Relaxed structures from a DFT study of these cases:
- Mo(CO)6 adsorbed on a full inhibitor layer of bis(dimethylamino)dimethylsilane (bound by SiMe2(NMe2)2 → SiC4H12N* + C2H6N*; 1.1 per nm²) on bare TiN(100)
- the reaction [C2H6N]* + Mo(CO)6 → [C2H6N]Mo(CO)5* + CO at a full inhibitor layer of bis(dimethylamino)dimethylsilane (bound by SiMe2(NMe2)2 → SiC4H12N* + C2H6N*; 1.1 per nm²) on bare TiN(100)
- the reaction Mo(CO)6 → Mo(CO)5* + CO* at a full inhibitor layer of bis(dimethylamino)dimethylsilane (bound by SiMe2(NMe2)2 → SiC4H12N* + C2H6N*; 1.1 per nm²) on bare TiN(100)
- Mo(CO)6 adsorbed on a full inhibitor layer of bis(dimethylamino)dimethylsilane (bound by SiMe2(NMe2)2 → SiC4H12N* + C2H6N*; 1.1 per nm²), less one molecule per cell, on bare TiN(100)
- the reaction Mo(CO)6 → Mo(CO)5* + CO* at a full inhibitor layer of bis(dimethylamino)dimethylsilane (bound by SiMe2(NMe2)2 → SiC4H12N* + C2H6N*; 1.1 per nm²), less one molecule per cell, on bare TiN(100)

They can include metastable forms and reference structures, such as a clean host or a free molecule. Learned potentials proposed many of the starting structures, and made any amorphous part.

A slab (C12H18MoN82O6SiTi80), relaxed in r2SCAN+rVV10 with the first 80 atoms held:
200
Lattice="13.3585 0 0 0 13.3585 0 0 0 25" pbc="T T F"
N 0 0 6
N 6.679 0 6
Ti 4.676 0.668 6
Ti 11.355 0.668 6
N 2.672 1.336 6
N 9.351 1.336 6
Ti 0.668 2.004 6
Ti 7.347 2.004 6
N 5.343 2.672 6
N 12.023 2.672 6
Ti 3.34 3.34 6
Ti 10.019 3.34 6
N 1.336 4.008 6
N 8.015 4.008 6
Ti 6.011 4.676 6
Ti 12.691 4.676 6
N 4.008 5.343 6
N 10.687 5.343 6
Ti 2.004 6.011 6
Ti 8.683 6.011 6
N 0 6.679 6
N 6.679 6.679 6
Ti 4.676 7.347 6
Ti 11.355 7.347 6
N 2.672 8.015 6
N 9.351 8.015 6
Ti 0.668 8.683 6
Ti 7.347 8.683 6
N 5.343 9.351 6
N 12.023 9.351 6
Ti 3.34 10.019 6
Ti 10.019 10.019 6
N 1.336 10.687 6
N 8.015 10.687 6
Ti 6.011 11.355 6
Ti 12.691 11.355 6
N 4.008 12.023 6
N 10.687 12.023 6
Ti 2.004 12.691 6
Ti 8.683 12.691 6
Ti 0 0 8.112
Ti 6.679 0 8.112
N 4.676 0.668 8.112
N 11.355 0.668 8.112
Ti 2.672 1.336 8.112
Ti 9.351 1.336 8.112
N 0.668 2.004 8.112
N 7.347 2.004 8.112
Ti 5.343 2.672 8.112
Ti 12.023 2.672 8.112
N 3.34 3.34 8.112
N 10.019 3.34 8.112
Ti 1.336 4.008 8.112
Ti 8.015 4.008 8.112
N 6.011 4.676 8.112
N 12.691 4.676 8.112
Ti 4.008 5.343 8.112
Ti 10.687 5.343 8.112
N 2.004 6.011 8.112
N 8.683 6.011 8.112
Ti 0 6.679 8.112
Ti 6.679 6.679 8.112
N 4.676 7.347 8.112
N 11.355 7.347 8.112
Ti 2.672 8.015 8.112
Ti 9.351 8.015 8.112
N 0.668 8.683 8.112
N 7.347 8.683 8.112
Ti 5.343 9.351 8.112
Ti 12.023 9.351 8.112
N 3.34 10.019 8.112
N 10.019 10.019 8.112
Ti 1.336 10.687 8.112
Ti 8.015 10.687 8.112
N 6.011 11.355 8.112
N 12.691 11.355 8.112
Ti 4.008 12.023 8.112
Ti 10.687 12.023 8.112
N 2.004 12.691 8.112
N 8.683 12.691 8.112
Ti 11.351 0.648 10.211
Ti 4.69 0.664 10.233
N 2.676 1.332 10.239
N 9.354 1.336 10.234
Ti 0.674 2.013 10.215
Ti 7.338 1.988 10.229
N 5.344 2.668 10.235
N 12.023 2.672 10.234
Ti 3.345 3.329 10.222
Ti 10.02 3.337 10.21
N 1.336 4.013 10.233
N 8.018 4.008 10.233
Ti 6.009 4.668 10.224
Ti 12.69 4.694 10.217
N 4.005 5.353 10.237
N 10.688 5.35 10.239
Ti 1.993 6.018 10.219
Ti 8.69 6.024 10.218
N 0.001 6.686 10.239
N 6.68 6.678 10.236
Ti 4.688 7.373 10.205
Ti 11.368 7.367 10.243
N 2.664 8.018 10.239
Ti 0.641 8.695 10.242
Ti 7.316 8.693 10.224
Ti 3.369 10.012 10.231
Ti 10.047 9.997 10.235
N 8.017 10.683 10.237
Ti 12.682 11.327 10.225
Ti 5.994 11.351 10.232
N 4.007 12.024 10.238
N 10.685 12.015 10.245
Ti 2.012 12.684 10.233
Ti 8.678 12.691 10.237
N 6.681 13.349 10.24
N 0 13.354 10.235
N 9.345 8.016 10.256
N 5.344 9.352 10.256
N 12.021 9.352 10.275
N 1.341 10.682 10.256
Ti 2.587 1.369 12.228
Ti 9.371 1.359 12.226
Ti 12.033 2.669 12.223
Ti 5.361 2.766 12.235
Ti 1.338 4.024 12.222
Ti 8.032 4.011 12.219
Ti 3.988 5.346 12.219
Ti 10.687 5.33 12.227
Ti 6.67 6.662 12.226
Ti 2.681 8.015 12.229
Ti 8.011 10.665 12.22
Ti 3.979 11.942 12.239
Ti 13.351 13.352 12.221
Ti 0.01 6.671 12.287
N 4.668 7.32 12.32
Ti 9.338 7.977 12.285
N 9.949 9.995 12.285
Ti 1.337 10.694 12.285
N 6.01 11.355 12.344
N 12.74 11.399 12.28
Ti 10.656 12.068 12.331
Ti 6.807 13.343 12.311
N 11.363 0.679 12.375
N 0.667 2.011 12.388
N 7.352 2.016 12.362
N 3.336 3.343 12.382
N 10.026 3.342 12.383
N 6.011 4.681 12.398
N 12.688 4.668 12.358
N 2.014 6.012 12.361
N 8.683 5.998 12.374
N 11.343 7.328 12.357
N 0.683 8.684 12.36
N 7.34 8.672 12.358
N 3.341 10.016 12.359
N 2.006 12.704 12.377
N 8.699 12.689 12.394
Ti 11.996 9.395 12.484
Ti 5.351 9.326 12.556
N 4.667 0.678 12.676
C 11.461 10.449 14.236
Si 4.94 0.566 14.393
O 10.912 11.551 14.369
N 5.23 9.127 14.519
N 6.643 0.056 14.629
O 0.07 6.599 14.561
H 3.135 8.959 14.611
O 1.246 10.664 14.734
H 7.444 2.009 14.846
H 5.276 3.055 14.811
O 9.477 7.917 14.752
H 6.191 11.35 14.843
H 3.914 11.631 14.78
H 7.289 9.223 14.941
H 8.606 0.682 15.046
C 12.947 7.564 15.024
H 7.911 11.783 15.02
H 4.022 7.501 15.147
C 4.031 8.608 15.134
C 7.578 1.008 15.248
C 4.706 2.221 15.242
H 3.655 2.518 15.222
C 6.88 12.093 15.237
C 3.843 12.646 15.199
H 2.792 12.939 15.159
C 6.372 8.792 15.339
H 6.532 7.698 15.399
C 10.384 8.316 15.37
C 0.416 10.132 15.366
Mo 12.139 9.117 15.938
H 3.931 8.939 16.179
H 7.449 1.034 16.337
H 5.019 2.147 16.288
H 6.774 12.139 16.328
H 4.127 12.539 16.251
H 6.242 9.146 16.373
C 11.269 10.664 17.034
O 10.769 11.514 17.607
C 12.623 8.233 17.701
O 12.894 7.747 18.704

A slab (C12H18MoN82O6SiTi80), relaxed in r2SCAN+rVV10 with the first 80 atoms held:
200
Lattice="13.3585 0 0 0 13.3585 0 0 0 25" pbc="T T F"
N 0 0 6
N 6.679 0 6
Ti 4.676 0.668 6
Ti 11.355 0.668 6
N 2.672 1.336 6
N 9.351 1.336 6
Ti 0.668 2.004 6
Ti 7.347 2.004 6
N 5.343 2.672 6
N 12.023 2.672 6
Ti 3.34 3.34 6
Ti 10.019 3.34 6
N 1.336 4.008 6
N 8.015 4.008 6
Ti 6.011 4.676 6
Ti 12.691 4.676 6
N 4.008 5.343 6
N 10.687 5.343 6
Ti 2.004 6.011 6
Ti 8.683 6.011 6
N 0 6.679 6
N 6.679 6.679 6
Ti 4.676 7.347 6
Ti 11.355 7.347 6
N 2.672 8.015 6
N 9.351 8.015 6
Ti 0.668 8.683 6
Ti 7.347 8.683 6
N 5.343 9.351 6
N 12.023 9.351 6
Ti 3.34 10.019 6
Ti 10.019 10.019 6
N 1.336 10.687 6
N 8.015 10.687 6
Ti 6.011 11.355 6
Ti 12.691 11.355 6
N 4.008 12.023 6
N 10.687 12.023 6
Ti 2.004 12.691 6
Ti 8.683 12.691 6
Ti 0 0 8.112
Ti 6.679 0 8.112
N 4.676 0.668 8.112
N 11.355 0.668 8.112
Ti 2.672 1.336 8.112
Ti 9.351 1.336 8.112
N 0.668 2.004 8.112
N 7.347 2.004 8.112
Ti 5.343 2.672 8.112
Ti 12.023 2.672 8.112
N 3.34 3.34 8.112
N 10.019 3.34 8.112
Ti 1.336 4.008 8.112
Ti 8.015 4.008 8.112
N 6.011 4.676 8.112
N 12.691 4.676 8.112
Ti 4.008 5.343 8.112
Ti 10.687 5.343 8.112
N 2.004 6.011 8.112
N 8.683 6.011 8.112
Ti 0 6.679 8.112
Ti 6.679 6.679 8.112
N 4.676 7.347 8.112
N 11.355 7.347 8.112
Ti 2.672 8.015 8.112
Ti 9.351 8.015 8.112
N 0.668 8.683 8.112
N 7.347 8.683 8.112
Ti 5.343 9.351 8.112
Ti 12.023 9.351 8.112
N 3.34 10.019 8.112
N 10.019 10.019 8.112
Ti 1.336 10.687 8.112
Ti 8.015 10.687 8.112
N 6.011 11.355 8.112
N 12.691 11.355 8.112
Ti 4.008 12.023 8.112
Ti 10.687 12.023 8.112
N 2.004 12.691 8.112
N 8.683 12.691 8.112
Ti 11.351 0.648 10.211
Ti 4.69 0.664 10.234
N 2.676 1.332 10.239
N 9.354 1.336 10.233
Ti 0.674 2.013 10.215
Ti 7.338 1.988 10.228
N 5.344 2.668 10.234
N 12.023 2.672 10.234
Ti 3.345 3.329 10.222
Ti 10.019 3.336 10.21
N 1.336 4.013 10.233
N 8.018 4.008 10.233
Ti 6.009 4.668 10.224
Ti 12.691 4.695 10.217
N 4.005 5.353 10.237
N 10.688 5.35 10.239
Ti 1.994 6.018 10.218
Ti 8.69 6.024 10.218
N 0.001 6.686 10.239
N 6.68 6.678 10.236
Ti 4.688 7.374 10.205
Ti 11.367 7.367 10.243
N 2.664 8.018 10.239
Ti 0.641 8.695 10.242
Ti 7.317 8.693 10.224
Ti 3.369 10.012 10.231
Ti 10.047 9.995 10.236
N 8.018 10.683 10.237
Ti 12.681 11.327 10.224
Ti 5.994 11.351 10.233
N 4.007 12.024 10.238
N 10.685 12.014 10.245
Ti 2.012 12.685 10.233
Ti 8.679 12.691 10.237
N 6.681 13.349 10.24
N 0 13.354 10.235
N 9.345 8.016 10.255
N 5.344 9.352 10.256
N 12.021 9.352 10.277
N 1.341 10.682 10.256
Ti 2.587 1.369 12.228
Ti 9.371 1.36 12.226
Ti 12.033 2.669 12.223
Ti 5.362 2.766 12.235
Ti 1.337 4.024 12.222
Ti 8.032 4.011 12.219
Ti 3.988 5.346 12.219
Ti 10.688 5.329 12.227
Ti 6.669 6.661 12.226
Ti 2.681 8.015 12.229
Ti 8.011 10.665 12.22
Ti 3.978 11.941 12.239
Ti 13.352 13.353 12.22
Ti 0.011 6.671 12.287
N 4.667 7.321 12.321
Ti 9.338 7.976 12.287
N 9.948 9.995 12.286
Ti 1.336 10.695 12.284
N 6.01 11.356 12.344
N 12.74 11.399 12.28
Ti 10.658 12.068 12.331
Ti 6.807 13.344 12.311
N 11.363 0.679 12.375
N 0.667 2.011 12.388
N 7.352 2.016 12.362
N 3.336 3.343 12.382
N 10.026 3.342 12.383
N 6.011 4.681 12.398
N 12.688 4.668 12.358
N 2.014 6.012 12.361
N 8.683 5.998 12.374
N 11.343 7.328 12.356
N 0.683 8.684 12.361
N 7.339 8.672 12.358
N 3.34 10.016 12.359
N 2.006 12.704 12.377
N 8.699 12.689 12.393
Ti 11.995 9.396 12.487
Ti 5.351 9.325 12.557
N 4.667 0.678 12.676
C 11.459 10.454 14.235
Si 4.939 0.564 14.393
O 10.911 11.557 14.369
N 5.232 9.13 14.52
N 6.643 0.058 14.629
O 0.066 6.6 14.56
H 3.137 8.963 14.614
O 9.474 7.914 14.731
O 1.242 10.665 14.741
H 7.44 2.012 14.846
H 5.269 3.053 14.817
H 6.196 11.351 14.843
H 3.918 11.626 14.774
H 7.292 9.222 14.938
H 8.605 0.689 15.046
C 12.941 7.567 15.019
H 7.914 11.787 15.02
C 4.033 8.614 15.138
C 7.576 1.012 15.248
C 4.7 2.216 15.245
H 3.648 2.511 15.222
H 4.023 7.507 15.157
C 6.883 12.095 15.237
C 3.845 12.639 15.196
H 2.794 12.931 15.158
C 6.374 8.8 15.344
H 6.529 7.706 15.418
C 10.379 8.315 15.352
C 0.408 10.136 15.367
Mo 12.127 9.118 15.929
H 3.933 8.95 16.182
H 4.131 12.529 16.247
H 7.447 1.037 16.337
H 5.01 2.141 16.292
H 6.777 12.14 16.328
H 6.247 9.169 16.373
C 11.235 10.648 17.031
O 10.716 11.482 17.61
C 12.6 8.228 17.691
O 12.863 7.739 18.695

A slab (C6H18N82SiTi80), relaxed in r2SCAN+rVV10 with the first 80 atoms held:
187
Lattice="13.3585 0 0 0 13.3585 0 0 0 25" pbc="T T F"
N 0 0 6
N 6.679 0 6
Ti 4.676 0.668 6
Ti 11.355 0.668 6
N 2.672 1.336 6
N 9.351 1.336 6
Ti 0.668 2.004 6
Ti 7.347 2.004 6
N 5.343 2.672 6
N 12.023 2.672 6
Ti 3.34 3.34 6
Ti 10.019 3.34 6
N 1.336 4.008 6
N 8.015 4.008 6
Ti 6.011 4.676 6
Ti 12.691 4.676 6
N 4.008 5.343 6
N 10.687 5.343 6
Ti 2.004 6.011 6
Ti 8.683 6.011 6
N 0 6.679 6
N 6.679 6.679 6
Ti 4.676 7.347 6
Ti 11.355 7.347 6
N 2.672 8.015 6
N 9.351 8.015 6
Ti 0.668 8.683 6
Ti 7.347 8.683 6
N 5.343 9.351 6
N 12.023 9.351 6
Ti 3.34 10.019 6
Ti 10.019 10.019 6
N 1.336 10.687 6
N 8.015 10.687 6
Ti 6.011 11.355 6
Ti 12.691 11.355 6
N 4.008 12.023 6
N 10.687 12.023 6
Ti 2.004 12.691 6
Ti 8.683 12.691 6
Ti 0 0 8.112
Ti 6.679 0 8.112
N 4.676 0.668 8.112
N 11.355 0.668 8.112
Ti 2.672 1.336 8.112
Ti 9.351 1.336 8.112
N 0.668 2.004 8.112
N 7.347 2.004 8.112
Ti 5.343 2.672 8.112
Ti 12.023 2.672 8.112
N 3.34 3.34 8.112
N 10.019 3.34 8.112
Ti 1.336 4.008 8.112
Ti 8.015 4.008 8.112
N 6.011 4.676 8.112
N 12.691 4.676 8.112
Ti 4.008 5.343 8.112
Ti 10.687 5.343 8.112
N 2.004 6.011 8.112
N 8.683 6.011 8.112
Ti 0 6.679 8.112
Ti 6.679 6.679 8.112
N 4.676 7.347 8.112
N 11.355 7.347 8.112
Ti 2.672 8.015 8.112
Ti 9.351 8.015 8.112
N 0.668 8.683 8.112
N 7.347 8.683 8.112
Ti 5.343 9.351 8.112
Ti 12.023 9.351 8.112
N 3.34 10.019 8.112
N 10.019 10.019 8.112
Ti 1.336 10.687 8.112
Ti 8.015 10.687 8.112
N 6.011 11.355 8.112
N 12.691 11.355 8.112
Ti 4.008 12.023 8.112
Ti 10.687 12.023 8.112
N 2.004 12.691 8.112
N 8.683 12.691 8.112
Ti 4.691 0.663 10.227
Ti 11.355 0.667 10.211
N 2.676 1.331 10.241
N 9.354 1.339 10.234
Ti 0.671 2.004 10.222
Ti 7.339 1.991 10.233
N 5.343 2.669 10.238
N 12.022 2.673 10.24
Ti 3.341 3.329 10.223
Ti 10.018 3.344 10.214
N 1.334 4.009 10.236
N 8.016 4.011 10.236
Ti 6.007 4.671 10.227
Ti 12.688 4.68 10.217
N 10.687 5.346 10.236
N 4.008 5.351 10.238
Ti 2.005 6.011 10.217
Ti 8.689 6.02 10.216
N 0.002 6.68 10.239
N 6.679 6.68 10.238
Ti 11.358 7.346 10.222
Ti 4.682 7.374 10.208
N 2.67 8.015 10.236
N 9.343 8.02 10.24
Ti 0.665 8.685 10.219
Ti 7.312 8.697 10.221
N 12.022 9.352 10.237
Ti 3.374 10.012 10.23
Ti 10.022 10.014 10.216
N 1.341 10.683 10.238
N 8.015 10.686 10.239
Ti 6.002 11.352 10.241
Ti 12.688 11.355 10.211
N 4.008 12.023 10.239
N 10.682 12.024 10.238
Ti 2.01 12.689 10.23
Ti 8.662 12.698 10.235
N 6.677 13.354 10.244
N 13.357 13.356 10.236
N 5.344 9.353 10.262
Ti 2.579 1.367 12.23
Ti 9.374 1.359 12.224
Ti 12.034 2.669 12.231
Ti 5.361 2.767 12.233
Ti 1.334 4.026 12.226
Ti 8.03 4.015 12.224
Ti 3.989 5.349 12.224
Ti 10.686 5.341 12.229
Ti 0.001 6.681 12.233
Ti 6.678 6.665 12.228
Ti 2.671 8.019 12.23
Ti 9.356 8.011 12.226
Ti 12.021 9.356 12.23
Ti 1.309 10.687 12.222
Ti 8.018 10.67 12.226
Ti 3.971 11.931 12.24
Ti 10.68 12.027 12.23
Ti 13.345 13.344 12.226
N 4.667 7.324 12.328
Ti 6.808 13.345 12.315
N 11.359 0.67 12.384
N 0.662 2.006 12.399
N 7.353 2.017 12.371
N 3.333 3.343 12.385
N 10.026 3.345 12.388
N 6.011 4.684 12.403
N 12.69 4.683 12.386
N 2 6.017 12.388
N 8.689 6.014 12.387
N 11.355 7.348 12.386
N 0.661 8.684 12.386
N 7.355 8.676 12.364
N 3.328 10.016 12.371
N 10.02 10.012 12.387
N 6.014 11.358 12.351
N 12.685 11.353 12.387
N 1.996 12.691 12.386
N 8.709 12.687 12.399
Ti 5.359 9.324 12.539
N 4.657 0.678 12.683
Si 4.901 0.525 14.392
N 5.28 9.15 14.529
N 6.613 0.057 14.648
H 3.185 9.086 14.68
H 3.954 11.54 14.724
H 7.343 2.034 14.865
H 5.143 2.997 14.911
H 7.349 9.148 14.906
H 6.218 11.337 14.853
H 7.918 11.819 15.05
H 8.549 0.758 15.074
H 2.781 12.81 15.122
H 4.004 7.576 15.164
C 4.077 8.682 15.172
C 3.839 12.543 15.162
C 7.507 1.04 15.273
C 4.589 2.134 15.302
H 3.529 2.399 15.252
C 6.421 8.753 15.32
C 6.878 12.102 15.257
H 6.532 7.649 15.369
H 4.031 8.992 16.229
H 4.125 12.425 16.212
H 6.757 12.141 16.348
H 7.37 1.064 16.362
H 4.867 2.031 16.355
H 6.331 9.1 16.362

A slab (C12H18MoN82O6SiTi80), relaxed in r2SCAN+rVV10 with the first 80 atoms held:
200
Lattice="13.3585 0 0 0 13.3585 0 0 0 25" pbc="T T F"
N 0 0 6
N 6.679 0 6
Ti 4.676 0.668 6
Ti 11.355 0.668 6
N 2.672 1.336 6
N 9.351 1.336 6
Ti 0.668 2.004 6
Ti 7.347 2.004 6
N 5.343 2.672 6
N 12.023 2.672 6
Ti 3.34 3.34 6
Ti 10.019 3.34 6
N 1.336 4.008 6
N 8.015 4.008 6
Ti 6.011 4.676 6
Ti 12.691 4.676 6
N 4.008 5.343 6
N 10.687 5.343 6
Ti 2.004 6.011 6
Ti 8.683 6.011 6
N 0 6.679 6
N 6.679 6.679 6
Ti 4.676 7.347 6
Ti 11.355 7.347 6
N 2.672 8.015 6
N 9.351 8.015 6
Ti 0.668 8.683 6
Ti 7.347 8.683 6
N 5.343 9.351 6
N 12.023 9.351 6
Ti 3.34 10.019 6
Ti 10.019 10.019 6
N 1.336 10.687 6
N 8.015 10.687 6
Ti 6.011 11.355 6
Ti 12.691 11.355 6
N 4.008 12.023 6
N 10.687 12.023 6
Ti 2.004 12.691 6
Ti 8.683 12.691 6
Ti 0 0 8.112
Ti 6.679 0 8.112
N 4.676 0.668 8.112
N 11.355 0.668 8.112
Ti 2.672 1.336 8.112
Ti 9.351 1.336 8.112
N 0.668 2.004 8.112
N 7.347 2.004 8.112
Ti 5.343 2.672 8.112
Ti 12.023 2.672 8.112
N 3.34 3.34 8.112
N 10.019 3.34 8.112
Ti 1.336 4.008 8.112
Ti 8.015 4.008 8.112
N 6.011 4.676 8.112
N 12.691 4.676 8.112
Ti 4.008 5.343 8.112
Ti 10.687 5.343 8.112
N 2.004 6.011 8.112
N 8.683 6.011 8.112
Ti 0 6.679 8.112
Ti 6.679 6.679 8.112
N 4.676 7.347 8.112
N 11.355 7.347 8.112
Ti 2.672 8.015 8.112
Ti 9.351 8.015 8.112
N 0.668 8.683 8.112
N 7.347 8.683 8.112
Ti 5.343 9.351 8.112
Ti 12.023 9.351 8.112
N 3.34 10.019 8.112
N 10.019 10.019 8.112
Ti 1.336 10.687 8.112
Ti 8.015 10.687 8.112
N 6.011 11.355 8.112
N 12.691 11.355 8.112
Ti 4.008 12.023 8.112
Ti 10.687 12.023 8.112
N 2.004 12.691 8.112
N 8.683 12.691 8.112
N 0.001 0.004 10.226
Ti 4.697 0.658 10.238
Ti 11.385 0.674 10.225
N 2.67 1.333 10.245
N 9.361 1.341 10.24
Ti 0.648 2.008 10.234
Ti 7.339 1.992 10.225
N 5.339 2.67 10.236
Ti 3.327 3.334 10.22
Ti 10.047 3.347 10.221
N 1.331 4.007 10.245
N 8.021 4.008 10.234
Ti 6.002 4.672 10.222
Ti 12.685 4.661 10.235
N 10.69 5.341 10.246
N 4.004 5.352 10.236
Ti 1.998 5.999 10.219
Ti 8.697 6.015 10.218
N -0.001 6.676 10.24
N 6.68 6.68 10.237
Ti 11.351 7.325 10.227
Ti 4.68 7.376 10.205
N 2.667 8.015 10.235
N 9.343 8.018 10.241
Ti 0.663 8.689 10.216
Ti 7.312 8.698 10.221
N 12.02 9.349 10.237
Ti 3.379 10.016 10.226
Ti 10.023 10.015 10.22
N 1.34 10.684 10.239
N 8.019 10.686 10.242
Ti 6.008 11.351 10.241
Ti 12.688 11.378 10.229
N 4.005 12.026 10.238
Ti 1.984 12.696 10.247
Ti 8.665 12.697 10.235
N 6.681 13.353 10.248
N 12.024 2.672 10.268
N 5.346 9.354 10.258
N 10.683 12.029 10.253
Ti 2.588 1.374 12.226
Ti 9.375 1.356 12.231
Ti 5.36 2.766 12.228
Ti 8.025 4.011 12.217
Ti 3.988 5.351 12.222
Ti 0 6.682 12.231
Ti 6.676 6.663 12.224
Ti 2.673 8.019 12.226
Ti 9.354 8.008 12.229
Ti 12.015 9.351 12.228
Ti 1.314 10.676 12.224
Ti 8.02 10.673 12.231
Ti 3.975 11.927 12.246
Ti 6.803 0.002 12.332
N 11.348 0.672 12.308
N 0.681 2.008 12.347
N 10.005 3.334 12.323
Ti 1.348 4.036 12.322
N 12.69 4.693 12.33
Ti 10.672 5.339 12.315
N 4.667 7.324 12.321
N 12.677 11.318 12.337
N 6.017 11.357 12.348
Ti 10.667 12.042 12.268
Ti 13.354 13.327 12.348
N 7.353 2.021 12.358
Ti 12.045 2.656 12.383
N 3.345 3.343 12.358
N 6.01 4.684 12.395
N 2.005 6.03 12.362
N 8.675 6.016 12.364
N 11.353 7.352 12.373
N 0.662 8.681 12.378
N 7.354 8.676 12.36
N 3.333 10.009 12.364
N 10.016 10.012 12.385
N 2.027 12.68 12.355
N 8.7 12.692 12.388
N 4.655 0.68 12.645
Ti 5.364 9.319 12.564
Si 4.829 0.493 14.375
C 0.06 12.706 14.429
O 1.264 4.056 14.525
O 10.621 5.081 14.539
N 5.296 9.13 14.523
N 6.56 0.13 14.642
H 3.968 11.437 14.614
H 3.198 9.021 14.672
H 7.125 2.166 14.874
C 11.067 4.054 14.931
H 7.365 9.217 14.912
H 6.306 11.395 14.861
H 4.87 2.956 14.957
C 0.292 3.552 15.004
O 10.528 13.224 14.977
H 7.964 12 15.129
C 3.832 12.429 15.071
H 2.768 12.668 15.092
H 8.406 0.991 15.191
H 3.28 2.248 15.181
H 4.055 7.548 15.204
C 4.098 8.653 15.178
C 11.032 0.883 15.278
C 7.34 1.193 15.307
C 4.351 2.049 15.287
C 6.447 8.815 15.344
C 6.899 12.203 15.284
O 0.162 12.045 15.355
H 6.587 7.723 15.455
Mo 12.119 2.538 15.663
H 4.153 12.289 16.109
H 4.04 8.998 16.22
H 7.121 1.222 16.381
H 4.555 1.933 16.356
H 6.339 9.221 16.36
H 6.723 12.246 16.366
C 0.273 1.435 16.494
O 1.206 0.961 16.977
C 11.632 3.122 17.511
O 11.353 3.533 18.549
